Calculated properties

When a substitutional nitrogen impurity at the oxygen site in AuO (space group P2_1/c, No. 14) (1 out of 16) is calculated with r²SCAN, the net spin moment of the cell is 1 μB and the largest spin moment on one atom is 0.619 μB. We ran MS-PBEl on S substituting for Si in Mg2Si (space group Fm-3m) (1 in 16) (remark: doubtful: the moment doesn't fit the electron count, so bands are partly filled on this k-mesh) and found that its net spin moment of the cell is 1 μB and its largest spin moment on one atom is 0.010 μB.